{"formula": "Si0.5Ge0.5(100)-(2×1):H surface with one H bonded to each dimer atom", "case": "recoil ejection of H from the surface, H coordinated to 1 Si of the surface and sitting 0.08 Å below the top atom, one run after a 3.707 eV kick straight out along the normal, lateral cell area 1.22 nm², 0 K", "xc": "r2SCAN molecular dynamics", "rise of the H (at 2.13 fs) [Å]": 0.53, "rise of the H (at 4.91 fs) [Å]": 1.05, "rise of the H (at 9.06 fs) [Å]": 1.56, "rise of the H (at 14.97 fs) [Å]": 2.06}
{"formula": "clean W(110)", "case": "Cl atom (bonded to 3 W of the surface; one of 3 alike) of reacted InCl3 (split into In (on W) and 3 × Cl (on W)), θ = 0.88 nm⁻²", "xc": "r2SCAN ΔSCF on r2SCAN+rVV10 geometries", "remark": "not checked against measurements; other products may be lower", "core-level Cl 2p3/2 binding-energy shift (relative to Cl bonded to In in gaseous InCl3, after adding the adsorbate-free surface's work function) [eV]": -1.42, "initial-state part of the Cl 2p3/2 shift (relative to Cl bonded to In in gaseous InCl3, after adding the adsorbate-free surface's work function) [eV]": 1.53, "final-state (screening) part of the Cl 2p3/2 shift (relative to Cl bonded to In in gaseous InCl3, after adding the adsorbate-free surface's work function) [eV]": -2.95}
{"formula": "hydrogen-covered silicon (111) surface", "case": "reaction GeH3(g) + H* → GeH4(g) (abstraction by a radical) at a surface Si atom, cell cross-section 1.15 nm² parallel to the surface", "xc": "r2SCAN+rVV10", "zero-point correction to the activation barrier (from the adsorbed state) [eV]": -0.06, "zero-point correction to the transition-state energy (relative to the separated reactants) [eV]": -0.02, "zero-point correction to the adsorption energy before reaction [eV]": 0.04, "zero-point correction to the reaction energy (from the separated reactants to the separated products) [eV]": 0.05}
{"formula": "4H-SiC", "sg": "P63mc", "case": "Cl_C-C_Si complex, on a hexagonal C lattice site and a quasi-cubic Si lattice site, total spin moment 0 μB in the +1 charge state and 1 μB in the 0 charge state", "xc": "r²SCAN", "remark": "depends on the cell's size", "mass-weighted displacement ΔQ between the charge states (+1/0) [amu^½ Å]": 1.50, "largest displacement of an atom between the charge states (+1/0) [Å]": 0.26}
{"formula": "the reactant complex of the gas-phase ligand exchange Ta(CH3)2Br3 + Al(CH3)3 → Ta(CH3)3Br2 + Al(CH3)2Br", "case": "singlet", "xc": "ωB97X-D3(BJ)", "entropy at 298 K and 1 bar relative to the separated reactants [J/(mol K)]": -165.0, "total Hirshfeld charge on the first reactant's atoms [e]": 0.24}
{"formula": "low-density a-InGaZnO4 (ρ = 5.24 g/cm³)", "case": "Ga atom (neighbours O at 1.80, 1.84, 1.85 and 1.91 Å; nearest metal In at 3.11 Å; 3.76 Å from the defect) at interstitial H (charge +1; as a hydroxyl; nearest metals Ga at 2.4 Å, Ga at 2.6 Å, In at 2.8 Å, In at 3.1 Å and Zn at 3.3 Å)", "xc": "r2SCAN ΔSCF", "remark": "not checked against measurements; a learned potential made the glass; includes a lasting rearrangement of the glass; without the cell's charged background, about 0.2 eV higher per unit of positive charge", "core-level Ga 2p binding-energy shift (relative to its element's mean in the defect-free film) [eV]": 0.32}
{"formula": "beta-Si3N4", "sg": "P63/m", "case": "Si_N-B_Si complex, N site, CN = 3 (Si), d_avg = 1.73 Å, M = 0 μB (q = +2), 1 μB (q = +1)", "xc": "r2SCAN + one-dimensional multiphonon theory with HSE06 coupling", "remark": "depends on where the coupling is taken; such values missed their lab check badly, and real capture can be far faster", "direct multiphonon capture cross-section at 300 K (hole capture at charge +1) [cm²]": 1e-19}
{"formula": "amorphous In-Ga-Zn-O (In:Ga:Zn = 3:1:1)", "case": "In atom (bonded to 5 O; 3.47 Å from the defect) at interstitial H (charge -1; as H on metal; nearest metals Ga at 1.8 Å, In at 1.9 Å, Zn at 3.0 Å, In at 3.4 Å and In at 3.4 Å)", "xc": "r²SCAN", "remark": "such values missed their lab check, which had only other elements; a learned potential made the glass; usually not the lowest form at this charge", "quadrupole coupling C_Q of ¹¹⁵In [MHz]": 198, "field-gradient asymmetry η": 0.66}